Compound, Symmetry, System, experimental value, Method, Remark, Result
trigonal Pb3 S1 Se1 Te1, P3m1, -, -, GGA-PBE, -, unit-cell parameter a 4.426 angstrom; lattice parameter c 10.86 angstrom
monoclinic Bi1 S3 Sb3 Te3, Cm, "Sn dopant on a Sb site (site 3 of 3), 1/9 substitution", -, PBE+D3(BJ), -, unit-cell parameter a 7.064 angstrom; unit-cell edge length b 4.128 angstrom; lattice parameter c 19.18 angstrom; average distance from the dopant site to its 3 nearest neighbors 2.795 angstrom; volumetric strain based on volume per atom -0.523 %
orthorhombic ordered Ta0.5Nb0.5As0.5P0.5, Imm2, "Ge dopant on an As site, 1/9 substitution", -, r²SCAN, -, unit-cell parameter a 3.367 angstrom; unit-cell edge length b 3.418 angstrom; lattice parameter c 11.57 angstrom; average distance from the dopant site to its 6 nearest neighbors 2.615 angstrom; volumetric strain based on volume per atom 0.074 %
trigonal Hg1 S3 Se3 Zn5, P3m1, "P dopant on a S site (next to 3 Hg and 1 Zn), 1/9 substitution", -, GGA-PBE, -, unit-cell parameter a 4.006 angstrom; lattice parameter c 19.80 angstrom; average distance from the dopant site to its 4 nearest neighbors 2.421 angstrom; volumetric strain based on volume per atom -0.121 %
Cu3Au-type TiZn3, -, "Zr dopant on a Ti site, 12.5% Zr-doped", -, GGA-PBEsol, -, unit-cell parameter a 3.877 angstrom; average distance from the dopant site to its 12 nearest neighbors 2.792 angstrom; volumetric strain based on volume per atom 1.598 %
cubic Co3O4, -, -, a = 8.11 Å (spinel), GGA-PBEsol, -, unit-cell parameter a 7.972 angstrom
tetragonal N3 Nb1 Ti2, I4/mmm, -, -, GGA-PBEsol, -, unit-cell parameter a 3.024 angstrom; lattice parameter c 12.78 angstrom; crystal density 6.554 g/cm3; mean nearest-neighbour (NN) spacing 2.092 angstrom; minimum nearest-neighbour distance 2.069 angstrom
rhombohedral ordered Cd0.5Zn0.5SiO3, R3, -, -, GGA-PBEsol, -, unit-cell parameter a 4.832 angstrom; lattice parameter c 14.49 angstrom
rhombohedral Si2 Ta1 Ti1, R-3m, "Zr dopant on a Ta site, 25% Zr-doped", -, r²SCAN, -, unit-cell parameter a 3.635 angstrom; lattice parameter c 17.81 angstrom; average distance from the dopant site to its 6 nearest neighbors 2.635 angstrom; volumetric strain based on volume per atom 1.983 %
ThNi2, Fd-3m, "Pt substituting for Ni, 1 in 16", -, r²SCAN, -, unit-cell parameter a 7.320 angstrom; average distance from the dopant site to its 6 nearest neighbors 2.639 angstrom; volumetric strain based on volume per atom 1.548 %
rhombohedral Al4C3, -, "N dopant on a C site (5-fold site), 1/12 substitution", -, GGA-PBE, -, unit-cell parameter a 3.348 angstrom; lattice parameter c 24.97 angstrom; average distance from the dopant site to its 5 nearest neighbors 2.058 angstrom; volumetric strain based on volume per atom -0.912 %
tetragonal Ce2 Fe1 Ru1 Si2, P-4m2, -, -, GGA-PBEsol, -, unit-cell parameter a 4.077 angstrom; lattice parameter c 6.622 angstrom; crystal density 7.441 g/cm3; mean nearest-neighbour (NN) spacing 2.564 angstrom; mean interatomic distance between ruthenium and its 4 nearest neighbouring atoms 2.380 angstrom
TiMoN2, P-6m2, "Nb substituting for Ti, 25% Nb", -, r²SCAN, -, unit-cell parameter a 2.873 angstrom; lattice parameter c 5.601 angstrom; average distance from the dopant site to its 6 nearest neighbors 2.201 angstrom; volumetric strain based on volume per atom 1.384 %
Sn3GeSe8, P-3m1, -, -, PBE+D3(BJ), -, unit-cell parameter a 3.782 angstrom; lattice parameter c 23.78 angstrom
orthorhombic ordered Ga0.75Al0.25As, Pmm2, "Zn dopant on a Ga site (site 2 of 2), 1/12 substitution", -, GGA-PBEsol, -, unit-cell parameter a 4.017 angstrom; unit-cell edge length b 8.035 angstrom; lattice parameter c 5.683 angstrom; average distance from the dopant site to its 4 nearest neighbors 2.426 angstrom; volumetric strain based on volume per atom -0.366 %
Ni2HfTiO6, R3, -, -, GGA-PBE, doubtful, unit-cell parameter a 5.208 angstrom; lattice parameter c 13.88 angstrom